{"compound": "Hg3SeTe2", "space_group": "C2", "method": "DSH", "theoretical energy gap [eV]": 1.58}
{"compound": "WGe", "space_group": "P213", "system": "uniaxial strain ∥ [111]: -1.5%", "method": "r2SCAN", "theoretical energy gap [eV]": 0.00}
{"compound": "BaMgAg2V2O8", "space_group": "P-3", "system": "+2.25% uniaxial strain along [1-100]", "method": "HSE12s", "theoretical energy gap [eV]": 4.65}
{"compound": "CsAgF2", "space_group": "R-3m", "method": "PBEsol", "theoretical energy gap [eV]": 2.99}
{"compound": "Ca4Au2SbP", "space_group": "P2/m", "method": "HISS", "remark": "doubtful: the gap is so narrow that the bands may be crossed or inverted", "theoretical energy gap [eV]": 0.12}
{"compound": "chalcopyrite CuInSe2", "expt.": "band gap = 1.0 eV (chalcopyrite, direct)", "method": "r2SCAN0", "theoretical energy gap [eV]": 1.76}
{"compound": "LuHfTaO6", "space_group": "P42nm", "method": "r2SCAN+D3(BJ)-ATM", "theoretical energy gap [eV]": 4.09}
{"compound": "Na2YCuI5Br", "space_group": "P1", "method": "revM06", "theoretical energy gap [eV]": 5.71}